Calculated properties

Calculations on HfZrO4 (space group P2/c) with PET-OMAD-S (machine-learned potential) yield a frequency of the lowest Γ-point optical mode (negative values denote imaginary frequencies) of 105.7 cm-1.
With rVV10, we obtain for NiPSe₃ (space group C2/m) (under biaxial strain of +3.6% in the (001) plane, other dimensions fixed) (remark: not the ground state) a density of electronic states g(E) within roughly 0.2 eV on either side of the Fermi level of 0.442 states/eV per atom, a degree of spin polarisation around E_F of 18.46 %, a maximum site-projected spin moment of 1.115 μ_B, a total energy per atom referenced to zero strain of 23.35 meV per atom and a mean biaxial stress (tension positive) of 4.429 GPa.
Calculations on CaCdCu₄ (space group F-43m) with PET-MAD-S 1.6 (machine-learned potential) yield a cell volume per atom of 15.4 A^3/atom.
With PET-OMat-S (machine-learned potential), we obtain for EuLaPd₂Sb₂ (space group P-3m1) a formation energy of -1.05 eV per atom.
Calculations on Sc₃SiC (space group Pm-3m) with PBEsol yield a calculated band gap E_g of 0.00 eV.
With r²SCAN, we obtain for Ba₂ScO₃ (space group Immm) (ε_[001] = -0.75%, uniaxial) an a-axis length of 3.860 Å, a unit cell dimension b of 4.191 Å, a cell length c of 13.65 Å, a ρ_calc of 5.529 g/cm³, a mean nearest-neighbor separation of 2.287 Å and a minimum distance from Ba to its nearest neighbors of 2.684 Å.
Calculations on As₂Se₃ (space group P-3m1) with rev-vdW-DF2 (remark: without LO-TO splitting) yield a top zone-centre optical mode of 247 cm-1.
With r2SCAN+rVV10, we obtain for Ta₂WPtSe₈ (space group P3m1) a ρ_calc of 8.735 g/cm³, a mean nearest-neighbor separation of 2.563 Å, an a-axis length of 3.426 Å, a cell length c of 25.67 Å and an average nearest-neighbor distance at the 6-coordinate Pt site of 2.530 Å.
Calculations on K₂LiAgThO₄ (space group Cm) with PBEsol yield a static relative permittivity of 12.6.
Calculations on KYIn2I6 (space group R3) with PBEsol yield a C33 of 11.06 GPa, a C44 of 4.49 GPa, a maximum zone-centre vibrational frequency of the computational cell of 155.6 cm-1, a ν (Hill average) of 0.402, a speed of sound (longitudinal, polycrystalline) of 1.896 km/s and an aggregate shear-wave velocity V_S of 0.768 km/s.
With r²SCAN, we obtain for θ-Al₂O₃ (space group C2/m) a frequency of the lowest Γ-point optical mode (negative values denote imaginary frequencies) of 201.2 cm-1, a directionally averaged lattice thermal conductivity κ_L at 300 K of 39.55 W/(m K) and a mean κ_lat of the monoisotopic crystal at T = 300 K of 39.62 W/(m K). In the lab, Al2O3 (R-3c) shows a thermal conductivity of 29 W/(m K) (99% alumina).
With HSE06, we obtain for BaAgP (space group Cmcm) an a-axis length of 4.507 Å, a unit cell dimension b of 7.807 Å, a cell length c of 8.930 Å, a ρ_calc of 5.838 g/cm³, a mean nearest-neighbor separation of 2.877 Å and a mean interatomic distance between silver and its 3 nearest neighbouring atoms of 2.602 Å.
With rVV10, we obtain for GeSn3O4 (space group Amm2) a calculated smallest direct gap of 1.912 eV.
With mBEEF, we obtain for Os3RuSe8 (space group R-3) (remark: doubtful: it includes the strain energy of another functional's geometry) a formation energy of -0.15 eV per atom.
With LDA+U, we obtain for OsP₄ (space group C222₁) a bulk elastic modulus of 180 GPa.
Calculations on 1T-HfSe₂ (+3.6% [1-100]/[11-20] shear strain) with rev-vdW-DF2 yield a frequency of the lowest Γ-point optical mode (negative values denote imaginary frequencies) of 89.93 cm-1, a directionally averaged lattice thermal conductivity κ_L at 300 K of 7.353 W/(m K), a lattice thermal conductivity κ_⊥ (normal to c) at 300 K of 9.929 W/(m K), a lattice contribution to the c-axis thermal conductivity at 300 K of 2.202 W/(m K) and a mean κ_lat of the monoisotopic crystal at T = 300 K of 7.429 W/(m K).
Calculations on SnSi₄Ge₂C (space group Cm) with HSE06 (remark: doubtful: it includes the strain energy of another functional's geometry) yield a ΔE_mix vs. Cm SnSi₆C and Cm SnGe₆C of 8.366 meV per atom.
Calculations on Ca₂AlIn₃O₈ (space group Pm) with r2SCAN+D4 (remark: doubtful: it includes the strain energy of another functional's geometry) yield a ΔE_mix vs. P21/m CaAl₂O₄ and P21/m CaIn₂O₄ of 36.44 meV per atom.
Calculations on Mn₂InP₂ (space group Cmmm) (at the lattice parameters of Mn₂InB₂) with PBEsol (remark: without LO-TO splitting) yield a top zone-centre optical mode of 670 cm-1.
Calculations on Ca₂NiPtN (space group P4/mmm) with PBEsol yield a cell volume per atom of 16.9 A^3/atom.
With SCAN0, we obtain for SrN₆ (space group Fddd) a calculated band gap E_g of 5.94 eV.
Calculations on Mo₂CSi (space group Pmm2) with HSE12+SOC yield a cell volume per atom of 12.5 A^3/atom.
Calculations on Ca₂CuAl₃ (space group R-3m) with MACE-MPA-0 (machine-learned potential) yield a formation energy of -0.31 eV per atom.
Calculations on Si5CGe4 (space group I-4m2) (at 12 GPa) with r2SCAN+SOC yield a density of electronic states g(E) within roughly 0.2 eV on either side of the Fermi level of 0.039 states/eV per atom.
Calculations on ZrCu₂Ga (space group Fm-3m) with PBEsol yield a density of electronic states g(E) within roughly 0.2 eV on either side of the Fermi level of 0.294 states/eV per atom and a mean Fermi speed of 7.504 10⁵ m/s.
Calculations on V₃B₄ (space group Immm) with PBEsol yield a density of electronic states g(E) within roughly 0.2 eV on either side of the Fermi level of 0.403 states/eV per atom.
With HSE06, we obtain for Si2GeC (space group Cm) a calculated band gap E_g of 0.00 eV.
Calculations on Na₃HF₂ (space group Immm) with GW (G₀W₀@r2SCAN) yield a calculated smallest direct gap of 9.310 eV.
Calculations on In₇N₃As₃Sb (space group Imm2) (ε_[001] = -1.6%, uniaxial) with r²SCAN yield a density of electronic states g(E) within roughly 0.4 eV on either side of the Fermi level of 0.118 states/eV per atom, a total energy per atom referenced to zero strain of 0.814 meV per atom and an applied uniaxial stress (σ > 0 for tension) of -0.651 GPa.
With PET-OMat-S (machine-learned potential), we obtain for rutile VO2 (space group P42/mnm) (remark: doubtful: it relaxed to a cell whose proportions differ from the given one's by over 8%) a frequency of the lowest Γ-point optical mode (negative values denote imaginary frequencies) of 170.1 cm-1.
Calculations on ZrPd₃Au₂ (space group Cmmm) ((001) plane strained biaxially by -2%) with HSE06 yield a frequency of the lowest Γ-point optical mode (negative values denote imaginary frequencies) of 82.98 cm-1.
Calculations on FeRhSi2 (space group P4/mmm) with MACE-MPA-0 (machine-learned potential) (remark: without LO-TO splitting) yield a top zone-centre optical mode of 330 cm-1.